First-principles data

When Sr2IrCu [#160] is calculated with r²SCAN+rVV10, the Fermi-level density of states is 0.51 per eV per atom.
When Sc2NbRu3 [#65] is calculated with DFT-r2SCAN, the imaginary dielectric function ε_2 (interband only) at 3 eV is 22 and the imaginary dielectric function ε_2 (interband only) at 5 eV is 15.